Formula, Symmetry, Case, experimental value, Method, Remark, Result
Ta4GeB, P4/mcc, (211) slab, -, r²SCAN, -, surface energy 2.88 J/m²
CoMn2O4, I41/amd, -, CoMn2O4 (spinel): saturation moment per atom = 0.014 μB (4 K), HSE06, -, magnetic moment 0.00 μB per atom
OsAl, Pm-3m, -, -, GGA-PBEsol, -, volume 13.4 Å³ per atom
CaRhAl, Pbcm, -, -, isotropic Eliashberg theory in r²SCAN, -, "superconducting temperature by isotropic Eliashberg theory in r2SCAN, with any correction for spin-orbit coupling 2.0 K"
Mg3Ga2Se6, R3, (10-17) slab, -, r²SCAN+rVV10, perhaps lowered by a distortion, surface energy 0.59 J/m²
CuFe2Nb3O12, P-1, -, -, r²SCAN+U, -, bulk modulus 108 GPa
TaMnCo4, F-43m, -, -, OFR2, -, density 10.94 g/cm³; states at Fermi level 0.90 per eV per atom
MgMnSe2, P-4m2, -, -, r²SCAN, -, shear modulus 16 GPa; Young's modulus 45 GPa